At the PBEsol level, tetragonal Sc₄Pd₃Zn (space group P4/mmm) shows a density of electronic states g(E) within roughly 0.4 eV on either side of the Fermi level of 0.736 states/eV per atom. According to PBEsol, tetragonal FeAl₃Si₂ (space group I4cm) has a density of electronic states g(E) within roughly 0.4 eV on either side of the Fermi level of 0.246 states/eV per atom.